First-principles data

Compound	System	Functional	Remark	Result
low-density a-InGaZnO4 model with ρ = 5.53 g·cm⁻³	O atom (bonded to 1 In, 1 Ga and 2 Zn; 3.22 Å from the defect) at an O vacancy (charge 0; the missing O was bonded to 2 In and 1 Ga; nearest metals In at 1.5 Å, In at 2.0 Å, Ga at 2.9 Å, Ga at 3.2 Å and In at 3.2 Å)	r2SCAN	such values missed their lab check; a learned potential made the glass	¹⁷O quadrupole coupling constant (C_Q) -2.82 MHz; quadrupolar asymmetry parameter ηQ 0.62
α-quartz O2Si	gallium–hydrogen complex (Ga_{Si}–H_{i}), μ_tot(q = 0) = 0 μB, μ_tot(q = -1) = 1 μB	HSE06	it has rearranged away from the named sites; one charge is never the lowest (negative U); one vibration describes it poorly; such values missed their lab check	Huang–Rhys S of the final charge state 0 after a vertical transition at the geometry of charge state -1 75; effective vibrational quantum ħΩ at charge 0 along the generalized coordinate Q between charge states 0 and -1 33 meV; effective vibrational quantum ħΩ at charge -1 along the generalized coordinate Q between charge states 0 and -1 32 meV; free-to-bound emission linewidth at 0 K (hole capture in charge state -1) 0.59 eV